Cu6LuO22Ta7 (C2) by r2SCAN+U → energy of formation -2.58 eV per atom
B2MgN2 (R-3m) by r2SCAN → energy of formation -0.69 eV per atom
Be3Nb2N4 (P-6m2) by r2SCAN → energy of formation -1.25 eV per atom
Mg4SiN4 (P21/m) by r2SCAN → energy of formation -0.97 eV per atom